Simulation summary

FeSc2S4 (space group Fd-3m) was studied in r2SCAN+U and PBEsol+U, where its strongest infrared line equals 232 cm-1, its strongest infrared line's intensity equals 3116 km/mol, its total infrared intensity equals 4772 km/mol and its highest polar longitudinal frequency equals 388 cm-1.
Within r2SCAN+U, orthorhombic MnFeSiO₄ (space group No. 62) (remark: without LO-TO splitting) is found to have a highest zone-center phonon of 952 cm-1.
Within r²SCAN, monoclinic Ca₂Pd₃O₈ (space group No. 12) is found to have an electronic permittivity of 6.23, an ionic permittivity of 4.39, a refractive index of 2.50, a birefringence of 0.621, a reflectance below the gap of 0.183 and an electronic polarisability of 25.1 Å³ per formula unit.
Within r2SCAN+rVV10 and r2SCAN, monoclinic CuAl₅Te₈ (space group No. 5) is found to have a largest shear thickness coupling k2 of 0.1 %, a largest clamped film e31f of 0.08 C/m² and a largest harvesting figure of 0.08 GPa.
La6Ni6P17 (space group I-43m) was studied in r²SCAN, where its resistivity rise at 300 K equals 0.37 % per K, its resistivity at 77 K equals 14 μΩ cm, its resistivity of 8nm wire along best of three axes at 300 K equals 170 μΩ cm, its current weighted mean free path at 300 K equals 6.5 nm, its Drude lifetime at 300 K equals 21 fs and its electronic thermal conductivity by Wiedemann Franz at 300 K equals 8.0 W/(m K).
SrGeO4H2 (space group I-42d) was studied in r²SCAN, where its mean electronic permittivity equals 2.93.
Within HSE06 + SOC, free holes in monoclinic silver sulphite (Ag₂SO₃) (space group No. 14) is found to have a Seebeck coefficient at 300 K (doping 1e+18 per cm³) of 623 μV/K, a Seebeck coefficient at 300 K (doping 1e+19 per cm³) of 425 μV/K, a Seebeck coefficient at 300 K (doping 1e+20 per cm³) of 232 μV/K and a Seebeck coefficient at 300 K (doping 1e+21 per cm³) of 72 μV/K.
MgCoO2 (space group P21/m) was studied in r2SCAN+U, where its isochoric specific heat at 298 K equals 0.679 J/(g K).